Simulation summary

Ti2Nb3N5 (C2/m), +2% uniaxial strain along [100], other dimensions held | optB88-vdW | density of states within about 0.2 eV of the Fermi level: 0.439 states/eV per atom
Fe2GaN3 (Imm2, No. 44), +2.4% (100) biaxial strain | WC | density of states within about 0.2 eV of the Fermi level: 0.680 states/eV per atom
TiNbN2 (I41/amd) | r2SCAN | density of states within about 0.2 eV of the Fermi level: 0.451 states/eV per atom | energy relative to the C2/m structure: 2.28 meV/atom
CdZnSeTe (R3m, No. 160), constrained to the PbZnSeTe lattice | LDA (VWN) | density of states within about 0.2 eV of the Fermi level: 0.406 states/eV per atom | mean Fermi velocity: 4.196 10⁵ m/s
Co3Si (P63/mmc), spins alternating (0001) planes | r2SCAN | density of states within about 0.2 eV of the Fermi level: 0.911 states/eV per atom | largest spin moment on one atom: 0.000 μB
TiNbSiGe (Pmm2, No. 25), -1% (001) biaxial strain | RPBE | density of states within about 0.2 eV of the Fermi level: 0.528 states/eV per atom
zinc-blende SnGe, shear strain of +2.25% between the [110] and [001] directions | optB88-vdW | density of states within about 0.2 eV of the Fermi level: 0.070 states/eV per atom | energy relative to the unstrained cell: 1.395 meV/atom | shear stress: 0.682 GPa
CuAl2 (copper dialuminide) (I4/mmm, No. 139) | LDA | density of states within about 0.2 eV of the Fermi level: 0.345 states/eV per atom | mean Fermi velocity: 11.50 10⁵ m/s
TaMo (Cmmm, No. 65) | LDA | density of states within about 0.2 eV of the Fermi level: 0.631 states/eV per atom | mean Fermi velocity: 7.334 10⁵ m/s
NbMoN2 (P-3m1, No. 164), at 5 gigapascals | PBEsol | density of states within about 0.2 eV of the Fermi level: 0.384 states/eV per atom | mean Fermi velocity: 6.242 10⁵ m/s
LiY2Pt (Fm-3m, No. 225) | PBEsol | density of states within about 0.2 eV of the Fermi level: 0.770 states/eV per atom | mean Fermi velocity: 3.144 10⁵ m/s
MnBiGaTe4, 2D sheet | rSCAN | density of states within about 0.2 eV of the Fermi level: 0.296 states/eV per atom | spin polarisation near the Fermi level: 15.14 % | largest spin moment on one atom: 4.138 μB
TiSi (Cmmm) | LDA | density of states within about 0.2 eV of the Fermi level: 0.573 states/eV per atom | mean Fermi velocity: 4.633 10⁵ m/s
WCrSiN (Pmm2, No. 25), constrained to the WMoSiN lattice | LDA (VWN) | density of states within about 0.2 eV of the Fermi level: 0.641 states/eV per atom | mean Fermi velocity: 2.400 10⁵ m/s | spin polarisation near the Fermi level: -19.85 % | largest spin moment on one atom: 0.355 μB
Fe (Fm-3m) | LDA (remark: doubtful) | density of states within about 0.2 eV of the Fermi level: 1.560 states/eV per atom | mean Fermi velocity: 3.870 10⁵ m/s | shear modulus (Hill average): 206.9 GPa | Young's modulus (Hill average): 517.8 GPa | elastic constant C11: 514.6 GPa | elastic constant C12: 263.4 GPa [measured: Fe (bcc): Young's modulus 205 GPa (polycrystal, randomly oriented grains); Fe (α, Im-3m): shear modulus 80 GPa (298 K)]
Sn2C3Si3 (Cm, No. 8), +2.25% strain along [001], no Poisson relaxation | WC | density of states within about 0.2 eV of the Fermi level: 0.159 states/eV per atom
TaSi (Cmmm, No. 65) | PBE | density of states within about 0.2 eV of the Fermi level: 0.398 states/eV per atom | mean Fermi velocity: 8.455 10⁵ m/s
Pd3PtAl3Ge (R3, No. 146) | PBE | density of states within about 0.2 eV of the Fermi level: 0.236 states/eV per atom
MnFePtNi5 (Immm, No. 71), under uniaxial strain of +2% in the [001] direction | LDA | density of states within about 0.2 eV of the Fermi level: 0.856 states/eV per atom | spin polarisation near the Fermi level: -27.04 % | largest spin moment on one atom: 3.047 μB
EuPdCdHg (F-43m, No. 216), constrained to the EuPdCdZn lattice | PBEsol | density of states within about 0.2 eV of the Fermi level: 1.284 states/eV per atom | mean Fermi velocity: 2.821 10⁵ m/s | spin polarisation near the Fermi level: 59.46 % | largest spin moment on one atom: 6.465 μB
AgCu3Ni2Sn2 (Amm2, No. 38), at 12 gigapascals | PBE | density of states within about 0.2 eV of the Fermi level: 0.412 states/eV per atom
WGeO4 (I-4m2, No. 119) | PBE | density of states within about 0.2 eV of the Fermi level: 0.107 states/eV per atom
NaGaS2 (P-6m2, No. 187) | PBE+D3(BJ) | density of states within about 0.2 eV of the Fermi level: 0.622 states/eV per atom
VInO3 (R3c, No. 161) | PBE | density of states within about 0.2 eV of the Fermi level: 0.647 states/eV per atom | spin polarisation near the Fermi level: 97.92 %
PdPt (P4/mmm, No. 123), constrained to the NiPt lattice | PBEsol | density of states within about 0.2 eV of the Fermi level: 1.340 states/eV per atom | mean Fermi velocity: 4.382 10⁵ m/s
BaMgPCl (P4/nmm, No. 129) | PBE | density of states within about 0.2 eV of the Fermi level: 0.117 states/eV per atom
BaCoNiAs2 (I-4m2, No. 119) | PBEsol | density of states within about 0.2 eV of the Fermi level: 0.965 states/eV per atom | spin polarisation near the Fermi level: -15.94 %
SiC (silicon carbide) (P3m1, No. 156), at 0.5 gigapascals | rev-vdW-DF2 | density of states within about 0.2 eV of the Fermi level: 0.178 states/eV per atom
Bi3P4, 2D sheet | PBEsol+D3(BJ) | density of states within about 0.2 eV of the Fermi level: 0.631 states/eV per atom
TiWO5 (Amm2), +1.2% biaxial strain in the (001) plane | vdW-DF-C09 (remark: doubtful) | density of states within about 0.2 eV of the Fermi level: 0.094 states/eV per atom
Ti4HfCN4 (R3m), -2.25% biaxial strain in the (0001) plane, other dimensions held | PBEsol | density of states within about 0.2 eV of the Fermi level: 0.336 states/eV per atom | energy relative to the unstrained cell: 22.02 meV/atom | mean in-plane stress, positive in tension: -16.51 GPa
HfZr2NbN4 (Cmmm, No. 65), +2.25% (001) biaxial strain | PBE | density of states within about 0.2 eV of the Fermi level: 0.363 states/eV per atom